Computed values

a Cd6ZnSb2Te4(10-6) slab in #15 was studied in the study of adsorption in HSE06+D4 (starting from r2SCAN+rVV10's structures), where its HSE06+D4 adsorption energy of oxygen equals 1.28 eV, its HSE06+D4 adsorption energy of sulfur equals -0.41 eV and its HSE06+D4 adsorption energy difference (O minus S) equals 1.69 eV.
a ZnAl4(11-20) slab in #166 was studied in the study of adsorption in HSE06+D4 (starting from r2SCAN's structures), where its HSE06+D4 adsorption energy of oxygen equals -1.55 eV.
a TlIn7P8(110) slab in #216 was studied in the study of adsorption in HSE06+D4 (starting from r2SCAN+rVV10's structures) (remark: on one of two sides that nearly tie), where its HSE06+D4 adsorption energy of oxygen equals 0.89 eV and its HSE06+D4 adsorption energy difference (O minus S) equals 1.23 eV.
a GaSiAs(010) slab in #44 was studied in the study of adsorption in HSE06+D4 (starting from r2SCAN's structures), where its HSE06+D4 adsorption energy of oxygen equals 1.24 eV, its HSE06+D4 adsorption energy of sulfur equals -0.19 eV and its HSE06+D4 adsorption energy difference (O minus S) equals 1.43 eV.